Simulation summary

When atomic I adsorbed on Ni-terminated δ-Ni2Si(100) (axes b < a < c) precovered with 6.7 I per nm² (1.05 nm² cell) is calculated with r²SCAN+rVV10//rev-vdW-DF2 (remark: the same calculation in rev-vdW-DF2 missed its lab check on clean surfaces), the adsorption energy (negative values indicate binding) is -2.29 eV and the change in adsorption energy relative to the clean surface (positive = weaker binding) is 0.95 eV.

We ran r²SCAN+rVV10//rev-vdW-DF2 on the reaction C2H5* → CH3CH* + H* on Ir(111) (remark: not checked against measurements) and found that its ΔE_r (each adsorbed species calculated separately) is -0.24 eV.

We ran ωB97M-V//ωB97X-D3(BJ) on gaseous Ge(CH2tBu)Cl3 (name: trichloro(neopentyl)germane) (remark: not checked against measurements) and found that its ionization energy without geometry relaxation is 10.65 eV, its adiabatic electron affinity (EA_a) is 1.26 eV and its negative-ion vertical detachment energy is 3.11 eV.

When tricarbonyl(trimethylenemethane)ruthenium adsorbed on a full inhibitor layer of acetic acid (bound by AcOH + OH* → C2H3O2* + H2O; 5.7 per nm²), less one molecule per cell, on wurtzite-type CoO(0001) surface with a bridging OH coverage of 5.7 nm⁻² (model of the native oxide of Co) (1.40 nm² cell) is calculated with optB88-vdW//r²SCAN+rVV10 (remark: not checked against measurements; this method nearly closes the oxide's gap), the E_ads of the molecule (negative = bound) is -0.87 eV.

When a freestanding hexagonal BN monolayer with one B atom replaced by C and one H atom adsorbed next to it is calculated with r²SCAN+rVV10 (remark: such values missed their lab check), the acceptor ionization energy (0/-1) is 5.76 eV and the vacuum-aligned ε(0/-1) is -0.28 eV.

When an O atom (bonded to 3 In and 1 Zn; 2.56 Å from the defect) at an O vacancy (charge +2; the missing O was bonded to 3 In and 1 Ga; nearest metals In at 2.3 Å, In at 2.3 Å, Ga at 2.5 Å, In at 2.6 Å and In at 3.4 Å) in amorphous In-Ga-Zn oxide (In:Ga:Zn = 5:1:3) is calculated with LAK on r²SCAN geometries (remark: such values missed their lab check; a learned potential made the glass), the ¹⁷O C_Q is 3.52 MHz.

When the second intermediate in the aqueous cleavage of the Si-O bond of SiF2-O in the ring SiF2O(SiH2O)2 (a cluster model of strained SiO2) by F⁻ (3 further explicit waters, etchant at 1 mol/L, associative path; at this point: adduct) is calculated with ωB97M-V/SMD//B3LYP-D4, the Wiberg index of the scissile Si–O bond to the leaving group is 0.53, the IAO charge on the central Si atom is 1.93 e and the IAO charge q(O) of the leaving atom is -1.01 e.

When a surface O atom (bonded to H and 2 Al; donating an H bond to Cl; 2.4 Å below the adsorbate-free surface's top heavy atom) beside reacted SiMeCl3 (split into CH3Cl2Si (on O) and Cl (with no bond to the surface)) on amorphous Al₂O₃ bearing 7.2 OH groups per square nanometer (coverage 0.90 per nm²) is calculated with PBEsol ΔSCF on r²SCAN+rVV10 geometries (remark: its lab check passed, but had no case like this; one small patch, and a learned potential made the glass; the surface is metastable, as it has a lower form; other products may be lower), the BE(O 1s) relative to E_vac of the surface prior to adsorption (single-line experimental calibration) is 538.00 eV and the binding energy offset of the oxygen 1s photoemission peak from the substrate's own peak is 1.96 eV.

We ran DFT-r2SCAN on the polar Pca2₁ phase of ZrO₂ with 6.25 cat.% In and compensating vacancies on 1.56% of O sites ((001) film at 0% biaxial strain, one quasi-random Zr30In2O63 cell) (remark: not checked against measurements) and found that its unit-cell parameter a is 5.285 Å, its b is 5.080 Å and its cell length c is 5.114 Å.

We ran ωB97X-D3(BJ) on gaseous Ir(Me-amd)(cod)⁻ (doublet, anion of: (1,5-cyclooctadiene)(N,N'-dimethylacetamidinato)iridium) (remark: more diffuse functions might bind the anion more; the ion is at best metastable) and found that its E_ZPE is 8.488 eV.

When ZnEt2 adsorbed on fluorinated bixbyite In2O3(111), with 10.1 F per nm² (coverage 0.56 per nm², intact) is calculated with rev-vdW-DF2//r²SCAN+rVV10 (remark: not checked against measurements; the gap nearly closes, so it's sensitive to the cell and method; one of several forms of this termination; at best metastable, as a reacted form is lower in r2SCAN+rVV10), the E_ads (negative for stable adsorption) is -1.42 eV.

We ran RPBE on r²SCAN+rVV10 geometries on one Y atom on free-standing monolayer 1H-MoS2 with a vacancy of one Mo and all its six S neighbours (remark: not checked against measurements; the empty opening is metastable; leaving the opening costs more) and found that its penetration barrier through the sheet from the landing site is 0.74 eV.

When amidine formation on Rh(111) via Me-amd(ad) + H₂O₂(ad) → HMe-amd(ad) + OOH(ad) (HMe-amd: N,N'-dimethylacetamidine, Me-amd: N,N'-dimethylacetamidinate) is calculated with RPBE//rev-vdW-DF2 (remark: further bonds break past the saddle; the top lies below the separated reactants or products), the transition-state energy relative to the separately adsorbed reactants is 0.24 eV.

We ran r²SCAN+rVV10 on the reaction Si-C + H2 → Si-H + H-C of one molecule with one Si-C bond in H-free a-SiO_xC_y with 9 at.% C (cell composition Si₄₂C₁₀O₆₄) (at one 2.05 Å bond picked for a low transition state, with the attacked Si bonded to 2 O and 2 C, and the leaving C to 4 Si at angles of 100°, 101° and 113° to the bond, at the transition state) (remark: the glass is a bond-switching model; other bonds change too) and found that its imaginary normal-mode frequency with the remainder of the glass matrix immobilized is 804 cm^-1, its d(Si–C) between the attacked and leaving atoms is 2.80 Å, its distance from the molecule-derived attacking H to the attacked Si site is 1.72 Å, its attacking hydrogen–transferred hydrogen separation is 0.88 Å and its separation between the departing carbon and the hydrogen being transferred is 1.73 Å.

We ran r²SCAN+rVV10 on perovskite-phase SrTiO₃ ((111) film clamped to the lattice of BaSnO3, space group Cc) (remark: not checked against measurements) and found that its computed band gap is 2.9 eV.

We ran DFT-PBEsol on polar orthorhombic Hf₀.₅Zr₀.₅O₂ (space group 29) with a cation-site Ge fraction of 6.25% ((111) film at +2% biaxial strain, one quasi-random Hf15Zr15Ge2O64 cell, uniform polarization reversal with the polar and spacer layers swapping roles) (remark: not checked against measurements) and found that its energy of the polarization-reversed state with respect to the starting state, for a fixed dopant arrangement is 0.5 meV per formula unit and its half the switched polarization along c is 38.3 μC/cm².

When an O vacancy near the amorphous-Al₂O₃/bixbyite-In₂O₃(001) interface (2.4 Å into the bixbyite In2O3 from interface 1, total charge +2, reaction: H in the O vacancy + H on a nearby anion → the vacancy + H2) is calculated with DFT-r2SCAN (remark: one path at one site in one model; not checked against measurements), the E_a,rev is 0.15 eV.

When Ni2P [P-62m] (r2SCAN structure) is calculated with DFT-HSE06, the resistivity–mean free path product for transport along a, constant-λ approximation is 13.3 ×10⁻¹⁶ Ω m², the ρ₀λ product along c (constant mean free path approximation) is 15.6 ×10⁻¹⁶ Ω m² and the resistivity times electron mean free path (same λ for all states, from the directional mean of the conductivity) is 14.0 ×10⁻¹⁶ Ω m².

We ran ωB97M-V//PBE0-D3(BJ) on the gas-phase reaction SrEt2 → SrEt + Et (remark: not checked against measurements) and found that its bond dissociation enthalpy at 298 K is 179.2 kJ mol⁻¹, its Gibbs free energy change of the reaction at 298 K and 1 bar is 130 kJ mol⁻¹, its Gibbs free energy change of the reaction at 500 K and 1 bar is 95 kJ mol⁻¹ and its Gibbs free energy change of the reaction at 700 K and 1 bar is 60 kJ mol⁻¹.

We ran DFT-PBEsol on Al-doped rutile TiO₂ with 1 Al replacing Ti and 1 interstitial H per 8 formula units (lowest arrangement found, (001) film at +2% biaxial strain, space group P1, the ideal rutile cell's axes a ≤ b, single domain at 0 K and fixed strain) (remark: the same calculation in r2SCAN+rVV10 missed its lab check; the cell is polar, so this may be a frozen ferroelectric's response; undoped rutile TiO2 comes out much too soft) and found that its Tr(ε_static)/3 is 108, its static dielectric constant perpendicular to the film is 183, its static dielectric constant ε_0 in the a direction is 73.2, its static permittivity in the b direction is 68.1 and its static dielectric tensor component ε_cc is 183.

When the gas-phase dissociative electron attachment e⁻ + InMeEt → InEt⁻ + CH3 is calculated with B2GP-PLYP-D3(BJ)//ωB97X-D3(BJ) (remark: not checked against measurements), the thermochemical threshold at 0 K is 0.89 eV.

When an In atom (neighbours O at 2.06, 2.15, 2.20, 2.22 and 2.52 Å; nearest metal Ga at 3.04 Å; 1.91 Å from the defect) with the most spin in its sphere at an O vacancy (charge +1; the missing O was bonded to 3 In and 1 Ga; nearest metals In at 1.9 Å, Ga at 2.2 Å, In at 2.7 Å, In at 3.4 Å and In at 3.6 Å) in amorphous In-Ga-Zn-O (In:Ga:Zn = 2:1:1) is calculated with HSE06 on r²SCAN geometries (remark: not checked against measurements; a learned potential made the glass; this method's Ga and In couplings were 30 to 70% too small in two measured radicals; the isotropic part lacks core polarization; this form is never the stable one in HSE06), the isotropic hyperfine interaction with the indium-115 nucleus is 2128 MHz, the smallest-magnitude principal value of the ¹¹⁵In hyperfine tensor is 2057 MHz, the ¹¹⁵In A-tensor principal value (middle by absolute value) is 2062 MHz and the principal value of A(¹¹⁵In) with the largest magnitude is 2265 MHz.

We ran harmonic transition-state theory on r²SCAN+rVV10//rev-vdW-DF2 on loss of one Cl atom from adsorbed Al(C₂H₅)Cl to the surface, forming Al(C₂H₅)* and Cl*, on Al-terminated RuAl(100) (remark: the same calculation in rev-vdW-DF2 missed its lab check on barriers) and found that its log₁₀ of the forward rate constant k_f (s⁻¹) at 200 °C is 5.1, its log₁₀ of the forward rate constant k_f (s⁻¹) at 300 °C is 6.5, its log₁₀ of the forward rate constant k_f (s⁻¹) at 400 °C is 7.5 and its lg(k_rev/s⁻¹) at 300 °C, site-normalised, unit coverages is 11.3.

We ran DFT-r2SCAN on an O atom (bonded to 1 In and 2 Ga; 2.54 Å from the defect) at interstitial H (charge -1; as a hydroxyl; nearest metals In at 2.6 Å, In at 2.6 Å, In at 2.8 Å, Zn at 3.1 Å and In at 3.2 Å) in amorphous In-Ga-Zn-O (In:Ga:Zn = 2:2:1) (remark: such values missed their lab check; a learned potential made the glass; metals trap two of the electrons, and in HSE06 such forms are almost never as stable as charge +1; includes a lasting rearrangement of the glass) and found that its ¹⁷O C_Q is 4.93 MHz and its EFG asymmetry parameter η is 0.47.

We ran r²SCAN with a full core hole on the O atom (of those within 4 Å) whose 1s level changes most at an O vacancy (charge 0) in amorphous In-Ga-Zn-O (In:Ga:Zn = 2:1:2) (remark: such values missed their lab check; a learned potential made the glass; some sites may ionize in a larger cell) and found that its site-averaged oxygen K-edge X-ray absorption centroid shift (16 sites, each referenced to the same atom without the defect) is -0.02 eV, its O K-edge XAS center-of-mass shift relative to the same atom with no defect (bottom of the range over 16 sites) is -0.33 eV, its first-moment (centroid) shift ΔE of the O K-edge absorption versus the same atom in the defect-free host, highest of 16 sites is 0.20 eV, its 1σ spread in the O K-edge centroid shift across 16 sites is 0.14 eV, its shift in the centre of gravity of the O K-edge absorption with respect to the same atom in the absence of the defect, mean across the 4 sites with 2 Ga and 1 Zn bonded neighbours is 0.03 eV and its shift in the centre of gravity of the O K-edge absorption with respect to the same atom in the absence of the defect, mean across the 4 sites with 2 In and 2 Zn bonded neighbours is -0.05 eV.

When the SiHOH* fragmentation step giving OH* + SiH* on an Ru(0001) slab is calculated with RPBE//rev-vdW-DF2 (remark: a bond is so stretched that an adsorbate may be little more than its pieces; the barrier may be far too high, as the path may not begin at the reactant's lowest pose), the transition-state energy relative to the adsorbed reactant is 1.57 eV.

We ran DFT-r2SCAN on an O atom (bonded to 3 Ga at 1.80 to 1.88 Å) in amorphous gallium-zinc oxide (1:1 Ga:Zn) (defect-free, quenched sample 2) (remark: such values missed their lab check; a learned potential made the glass) and found that its ¹⁷O C_Q is 4.58 MHz and its EFG asymmetry parameter η is 0.39.

We ran ωB97M-V//ωB97X-D3(BJ) on gaseous NiI(NH2)⁺ (rearranged, cation of: amidoiodonickel) (remark: a ground state's spin is unsure) and found that its GS spin multiplicity is 2.

When a vacancy of Hf next to interstitial H in monoclinic HfO2 [P21/c] (charge -1, at a 3-fold site of O, C1 symmetry, local vibrational mode: the 2nd highest of 3, shared by the defect's O and H) is calculated with DFT-r2SCAN (remark: its lab check passed, but had no case like this; the structure may be metastable in r2SCAN; the structure changed as it relaxed), the ω_harm is 906 cm^-1, the harmonic vibrational frequency of the deuterated defect (H → D) is 900 cm^-1, the harmonic wavenumber after ¹⁶O → ¹⁸O isotopic substitution of the defect's oxygen is 898 cm^-1 and the harmonic LVM frequency (¹⁸O instead of ¹⁶O on one atom 1.47 Å away from the defect oxygen) is 899 cm^-1.

When a neutral Os atom interacting with a neutral Bi atom in vacuum (lowest electronic state found, spin-unrestricted) is calculated with scalar-relativistic r²SCAN, the expectation value of the S² operator with the atoms 1.6 Å apart is 0.76, the expectation value of the S² operator with the atoms 1.8 Å apart is 0.77, the expectation value of the S² operator with the atoms 2 Å apart is 0.81, the expectation value of the S² operator with the atoms 2.2 Å apart is 1.01 and the expectation value of the S² operator with the atoms 2.4 Å apart is 1.52.

We ran CCSD(T)//ωB97X-D3(BJ) on the gas-phase dissociative ionization e⁻ + Ta(NtBu)H3 → TaH3 + NtBu⁺ (rearranged) + 2 e⁻ (remark: not checked against measurements) and found that its thermochemical threshold at 0 K is 12.97 eV.

When the stepwise complex formation equilibrium [InF₃(H₂O)₃] + F⁻ ⇌ [InF₄(H₂O)₂]⁻ + H₂O in aqueous medium is calculated with PBE0-D3(BJ)/SMD//B3LYP-D4 with 12 explicit outer waters (remark: the same calculation in ωB97M-V/SMD missed its lab check; the method's mean absolute error on like measurements is 2.2 log units), the log10 of the association constant at 25 °C is -1.8.